polar orthorhombic (Pca21) Hf$_{0.5}$Zr$_{0.5}$O$_{2}$ with Ce on 6.25% of the cation sites, (111) layer under equibiaxial strain of +3%, one Hf$_{15}$Zr$_{15}$Ce$_{2}$O$_{64}$ special quasi-random cell, domain-wall-free switching through Pbcm with oxygen displaced across the cation layers by HSE06 on r2SCAN+rVV10 geometries (remark: not checked against measurements) → polarization reversal barrier 200.1 meV per formula unit
dication [Hf(C$_{2}$O$_{4}$)(H$_{2}$O)$_{6}$]²⁺ in water, square antiprismatic, singlet, ligand bound by 2 carboxyl O; ligand, in any protonation state: oxalate by B3LYP-D4/C-PCM with 12 explicit outer waters → mean length of the Hf–O bonds to the ligand's carboxyl donors 2.181 Å, mean hafnium–oxygen distance for inner-sphere water ligands 2.233 Å, H-bond count with outer waters (solute as donor) 10, n$_{HB}$ accepted from outer-shell waters 2
the aqueous conversion of [CeCl(H2O)7]²⁺ (dodecahedral, doublet) to [CeCl(H2O)8]²⁺ (capped square antiprismatic, doublet), balanced by liquid water by PBE0-D3(BJ)/SMD//B3LYP-D4 with no outer waters (remark: not checked against measurements) → ΔG⦵ at 25 °C 0.0 kJ mol⁻¹
Si(100)-p(2×2) (clean, buckled dimers), surface Si atom (bonded to 3 Si, and to N of the adsorbate; 0.3 Å below the adsorbate-free surface's top heavy atom) beside intact adsorbed SiH3(NMe2), at a coverage of 0.85/nm² by r2SCAN+rVV10 (remark: at best metastable, as a reacted form is lower) → shortest Si-Si bond distance 2.38 Å, maximum Si–Si bond length 2.43 Å, d(Si–N_ads) 1.94 Å